With HSEsol, we obtain for the (100) surface of tetragonal Hf6MoAl intermetallic (space group I4/mmm, No. 139) (11.3 Å film) a theoretical band gap of 0.0 eV.

Calculations on the trigonal InAl3N2As2(11-20) surface (space group P3m1, No. 156) (9.1 Å film) with HSE06 yield an electron affinity of 4.3 eV.

With PBEsol, we obtain for the (110) surface of monoclinic Li8Pb3 intermetallic (space group C2/m, No. 12) (8.1 Å film) a density of states within about 0.2 eV of the Fermi level of 0.445 states/eV per atom.

With PBEsol, we obtain for orthorhombic PtFe intermetallic (space group Pmma, No. 51) a density of states within about 0.4 eV of the Fermi level of 0.956 states/eV per atom, a spin polarisation near the Fermi level of -29.12 % and a largest spin moment on one atom of 2.831 μB. Measurements on PtFe (CuAuI type, P4/mmm) find an ordered moment of 2.8 μB (for Fe, 300 K, atomically ordered).